First-principles data

When Ag₄Pd₃Sc₂ (space group C2/m, no. 12) is calculated with DFT (r2SCAN), the resistivity times mean free path along worst axis is 14.8 ×10⁻¹⁶ Ω m².

We ran DFT (r2SCAN) on Au4In3Ge (space group Pmm2) and found that its permittivity at 633 nm (ε1) is -26 and its permittivity at 633 nm (ε2) is 24.

We ran hybrid DFT (HSE06) on PbBiO₅As (space group C2/m, no. 12) and found that its computed band gap is 3.75 eV.

When C₆H₁₆F₂N₂O₆SU (space group P1̄, no. 2) is calculated with r²SCAN+rVV10, the field gradient Vzz (U) is 98.4 ×10²¹ V/m², the field gradient's asymmetry (U) is 0.25, the field gradient Vzz (S) is -2.84 ×10²¹ V/m², the field gradient's asymmetry (S) is 0.59, the quadrupole coupling size (S) is 4.76 MHz and the highest NQR line (S) is 2.51 MHz.

When La₂Br₅Cl (space group Pm, no. 6) is calculated with r²SCAN+rVV10, the band centre from the valence band top (filled shells, Cl 3p) is -2.16 eV.

When SnAl₂Ga₂ (space group P4/mbm, no. 127) is calculated with DFT (r2SCAN), the states at the Fermi level is 0.39 per eV per atom.

When (H3O)2HfF6 (space group P-3m1) is calculated with r²SCAN+SOC, the valence spin splitting is 0.00 meV, the valence spin splitting coefficient α is 0.00 eV Å, the conduction spin splitting is 0.00 meV and the conduction spin splitting coefficient α is 0.00 eV Å.

We ran DFT (r2SCAN) on SnIn₂Pd₂RhY₃ (space group Amm2, no. 38) and found that its wavelength (dip in reflectance) is 740 nm and its reflectance (dip in reflectance) is 44 %.

We ran DFT (r2SCAN) on AlGa₅ (space group I4/mcm, no. 140) and found that its nearest neighbours (Ga–Ga) is 2.63 Å and its nearest neighbours (Ga–Al) is 2.73 Å.

We ran DFT (r2SCAN) on Zn₄AuNi (space group C2/m, no. 12) and found that its mean Bader basin volume (Ni) is 12.9 Å³, its mean Bader basin volume (Au) is 20.1 Å³ and its mean Bader basin volume (Zn) is 12.3 Å³.

We ran DFT (r2SCAN) on SnTaRu₂ (space group I4/mmm, no. 139) and found that its absorption of a small sphere in water (400 to 700 nm) is 5.4 μm²/μm³ and its absorption of a small sphere in water (700 to 1350 nm) is 3.8 μm²/μm³.

When 2H-molybdenum(IV) selenide is calculated with r²SCAN+rVV10, the field gradient Vzz (Mo) is -7.13 ×10²¹ V/m², the field gradient's asymmetry (Mo) is 0.00, the quadrupole coupling size (Mo) is 3.79 MHz, the highest NQR line (Mo) is 1.14 MHz, the field gradient Vzz (Se) is -10.7 ×10²¹ V/m² and the field gradient's asymmetry (Se) is 0.00.